Computed values

DFT (r2SCAN) predicts that NdCoSi2 (Cmcm) has a B_0 of 126 GPa.
DFT (r2SCAN) predicts that MoN3Ti2 (R-3m) has a B_0 of 312 GPa.
r2SCAN+U predicts that AlLiNiO4 (P4122) has a B_0 of 163 GPa.
DFT (r2SCAN) gives ScTa24As16S16 (Pm) a B_0 of 107 GPa.
r2SCAN+rVV10 predicts that Ag2GeS2Te (Imm2) has a B_0 of 56 GPa.
r2SCAN+rVV10 gives N4P2Pb (Pna21) a B_0 of 105 GPa.
DFT (r2SCAN) predicts that ordered In0.5GaAl0.5O3 (P21/m) has a B_0 of 171 GPa.
DFT (r2SCAN) gives Al15Lu17O48 (P-1) a B_0 of 216 GPa.
DFT (r2SCAN) gives NaCuHgHfO4 (P2/c) a B_0 of 71 GPa.
r2SCAN+rVV10 predicts that Be4MgTe5 (Cmc21) has a B_0 of 55 GPa.
r2SCAN+rVV10 predicts that rock-salt lanthanum monotelluride has a B_0 of 61 GPa. In experiments on it, the bulk modulus is 60.6 GPa.
DFT (r2SCAN) gives HoIrPb (P-62m) a B_0 of 121 GPa.